First-principles data

According to HSE06+D3, AsOCl (space group P4/nmm) (on the lattice of SbOCl) has an average nearest-neighbor distance ⟨dNN⟩ of 2.410 Å and a ⟨dNN⟩ (As site, 4-fold coordination) of 2.134 Å. According to DFT-HSE06, Ge4La2Mn2NiPd (space group C222) (remark: doubtful) has a volume of 19 A^3/atom. According to DFT-HSE06, AgPtY2 (space group Amm2) has a volume of 23 A^3/atom. According to DFT-r2SCAN, CsRbInGaO4 (space group I-4) (at 3 GPa) has a calculated minimum direct band gap of 3.117 eV.